DFT results

amorphous sp² network of BN, reaction B-N + HBr → B-Br + H-N of one molecule with one B-N bond, at one 1.48 Å bond picked as typical, with the attacked B bonded to 3 N, and the leaving N to 3 B at angles of 105° and 108° to the bond, in the product by r²SCAN+rVV10 (remark: the glass is a bond-switching model) => partial charge of the attacked boron from Bader analysis 1.98 e, Bader charge of the leaving nitrogen -1.95 e, Bader charge of the bromine from the molecule -0.50 e, Bader charge on the transferred H atom 0.43 e
BPSG with an atomic ratio B:P:Si = 3:2:14 (modeled as Si28B6P4O75), reaction B-O + HBr → B-Br + H-O of one molecule with one B-O bond, at one 1.37 Å bond picked for a low transition state, with the attacked B bonded to 3 O, and the leaving O to 1 B and 1 Si at an angle of 118° to the bond, at the transition state by r²SCAN+rVV10 (remark: the glass is a bond-switching model; the attacked bond doesn't fully break) => partial charge of the attacked boron from Bader analysis 2.33 e, Bader charge of the leaving oxygen -1.54 e, Bader charge of the bromine from the molecule -0.61 e, Bader charge on the transferred H atom 0.62 e